{"compound": "zinc blende AlN co-doped with 4.17% Li and 4.17% P on the cation sites", "system": "stress-free, Al44Li2P2N48 SQS supercell, one configuration", "method": "HSE06 on r²SCAN+rVV10 geometries", "remark": "not checked against measurements", "VBM relative to wurtzite, aligned at the anions [eV]": 1.28, "CBM relative to wurtzite CBM (aligned at the anions) [eV]": -1.13}
{"compound": "rock salt Al0.75Sc0.25N with As on 4.17% of the anion sites", "system": "stress-free, one quasi-random Al36Sc12N46As2 cell", "method": "HSE06 on r²SCAN+rVV10 geometries", "remark": "not checked against measurements", "VBM relative to wurtzite, aligned at the anions [eV]": 1.58, "CBM relative to wurtzite CBM (aligned at the anions) [eV]": -0.26}
{"compound": "NaCl-type AlN with 4.17% Sr and 4.17% Ti substitution on the cation sublattice", "system": "stress-free, Al44Sr2Ti2N48 SQS supercell, one configuration", "method": "HSE06 on r²SCAN+rVV10 geometries", "remark": "not checked against measurements", "VBM relative to wurtzite, aligned at the anions [eV]": 0.38, "CBM relative to wurtzite CBM (aligned at the anions) [eV]": -0.71}